DFT results

According to r2SCAN+D4, neutral interstitial Li (Liᵢ) in Ga₅Al₂P₇ (#160) (42-atom host supercell) has a theoretical maximum gap around the Fermi energy of 1.558 eV and a theoretical energy gap between occupied and unoccupied states of 0.000 eV.